Calculated properties

YCoO3 in R-3c by DFT (LDA) → atomic volume 10 Å³/atom
hexagonal Sn2SrPbO6 in P-6m2, hexagonal by SevenNet-l3i5 (machine-learned potential) → atomic volume 16 Å³/atom
CdI2, 2D form by DFT (PBEsol) → lowest optical-branch frequency at the BZ center (negative for an imaginary mode) 51.57 cm⁻¹
Sc5Al2N7 in C2/m by DFT (LDA) (remark: doubtful: it includes the strain energy of another functional's geometry) → formation energy from the elements -2.0 eV per atom